Computed values

- hexagonal AgHfGe (space group P-6m2): HSE06 density of states within about 0.2 eV of the Fermi level 0.349 states/eV per atom
- cubic rubidium hexafluoronickelate(IV) (Rb2NiF6) (space group Fm-3m), lattice fixed to that of Cs2NiF6: TPSS computed smallest direct gap 2.089 eV
- CaIrO3-type magnesium metagermanate, (010) biaxial strain, ε = -2%: r2SCAN longest distance from Ge to its first shell of neighbours 1.896 Å, strain normal to the (010) plane 0.864 %
- tetragonal Sn2PdAg5 (space group I4/mmm): r2SCAN (remark: doubtful: the cell and its end members may not have kept one structure) energy of mixing from Pd3Sn and Ag3Sn in the Pm-3m structure 2.889 meV/atom
- La3Y3Zn3Mg2Al (space group Imm2): r2SCAN lowest optical phonon at the zone centre (negative if imaginary) 44.45 cm⁻¹
- Ge4Sn3C (space group Pm): MACE-MPA-0 (machine-learned potential) volume 24.1 Å³ per atom
- Cs2AuH (space group R-3m): WC bulk modulus 11 GPa
- tetragonal Bi2Ga3CuSe2 (space group P-4m2): PBEsol elastic constant C33 65.67 GPa, elastic constant C44 26.73 GPa, Poisson's ratio (Hill average) 0.331, longitudinal speed of sound in a polycrystal 3.440 km/s, transverse speed of sound in a polycrystal 1.730 km/s, elastic Debye temperature 194.0 K
- cubic Cd3GeN (space group Pm-3m): PET-MAD-S 1.6 (machine-learned potential) lowest optical phonon at the zone centre (negative if imaginary) 26.55 cm⁻¹
- monoclinic ordered Si0.5Ge0.5O2 (space group Cm): vdW-DF3-opt1 (remark: doubtful: it includes the strain energy of another functional's geometry) energy of mixing from SiO2 and GeO2 in the I-4 structure 11.02 meV/atom
- BaSrTe2 (space group P4/mmm), at 2 GPa: HSE06 computed smallest direct gap 2.266 eV
- trigonal Cu2Mg2Ca3As4 (space group P-3m1): LDA+SOC volume 20.0 Å³ per atom